wurtzite aluminium nitride (No. 186), Ni substituting for Al, charge +1, spin 1, about C3v symmetry, nucleus: Ni with 4 N at 1.89 to 1.93 Å, part of the defect and with the most spin by HSE06 (remark: transition-metal guests' couplings missed their lab check; may be spin-contaminated; much of the isotropic part may be the PAW potential's error; the orbital term is left out, and may be large) -> ⁶¹Ni A-tensor principal value (smallest in magnitude) 19.2 MHz, intermediate-magnitude principal value of the ⁶¹Ni hyperfine tensor 19.2 MHz, ⁶¹Ni A-tensor principal value of greatest magnitude 100 MHz, ⁶¹Ni core-polarisation contact hyperfine term 74.6 MHz